Calculated properties

| Compound | Symmetry | Case | Method | Remark | Result |
|---|---|---|---|---|---|
| Sr₈ZnBi₅ | I4̄ | neutral Bi interstitial, 28-atom cell, from the pure elements | SevenNet-0 (machine-learned potential) | doubtful: a label or description may not fit the structure that was computed | defect formation energy -1.22 eV |
| Y6P5As | C2/m | (010) surface, 17.9 Å film | GAM | doubtful: it includes the strain energy of another functional's geometry | surface energy 1.38 J/m2 |
| Co₆BSi₂ | P6̄2m | neutral Co antisite on the Si site, 27-atom cell | HSE | - | density of states within about 0.4 eV of the Fermi level 0.201 states/eV per atom; spin polarisation near the Fermi level -20.10 %; net spin moment of the cell 27.9 μB; largest spin moment on one atom 1.936 μB |
| Y₈GeSe₃S₃ | R3̄m | neutral S vacancy, 30-atom cell | r²SCAN | - | mean outward shift of the defect site's first shell of neighbours 0.004 Å; largest shift of a host atom 0.035 Å |